Calculated properties

Task: estimate the r2SCAN+U result for trigonal GdFe3(BO3)4 in P3_121, No. 152.
Answer: splitting between the top valence band and the next same-spin band 0.00 eV